Computed values

* GaAl2N3 (Imm2): BEEF-vdW average volume per atom 11.1 Å^3/atom
* Ta2NbSi2C5 (P3m1): DFT-PBEsol average volume per atom 12.4 Å^3/atom
* NaAlTe2 (I-42d): revM06 (remark: doubtful: it relaxed to a cell whose proportions differ from the given one's by over 8%) average volume per atom 32.9 Å^3/atom
* tetragonal ordered Cd0.2Mg0.8Se0.2Te0.8 (I4/mmm), pressurized to 4 GPa: DFT-r2SCAN average volume per atom 24.0 Å^3/atom
* tetragonal Ru3Ti2Hf (P4/mmm): DFT-r2SCAN average volume per atom 15.2 Å^3/atom
* tetragonal GaMo4Ge (P4/mmm): MACE-MPA-0 (machine-learned potential) average volume per atom 15.3 Å^3/atom
* monoclinic NaAsSe3 (C2/m): DFT-HSE06 average volume per atom 28.2 Å^3/atom
* zinc-blende MgSe (F-43m), +0.75% biaxial strain in the (111) plane: PET-MAD-S 1.6 (machine-learned potential) average volume per atom 26.6 Å^3/atom